First-principles data

cubic Cr4CN3 (space group Pm-3m), under 7.5 GPa | r2SCAN (remark: doubtful) | bulk modulus B: 277 GPa
Ca3Li3SbPAs (space group P-6) | MACE-MPA-0 (machine-learned potential) | bulk modulus B: 44 GPa
tetragonal ordered In0.5Ga0.5As (space group P-4m2), in the unit cell of InGaP2 | PBE | bulk modulus B: 92 GPa
cubic GaCu3N (space group Pm-3m) | PBEsol | bulk modulus B: 142 GPa
orthorhombic AlGa2PAs2 (space group Imm2) | PBEsol | bulk modulus B: 75 GPa
cubic CdLaLi2 (space group Fm-3m), in the unit cell of Li2LaIn | MACE-MPA-0 (machine-learned potential) | bulk modulus B: 32 GPa
orthorhombic ordered Mg0.5Hg0.25Zn0.25O (space group Amm2) | MACE-MPA-0 (machine-learned potential) | bulk modulus B: 92 GPa
rhombohedral Zn2Ag3 (space group R-3m) | PBEsol | bulk modulus B: 130 GPa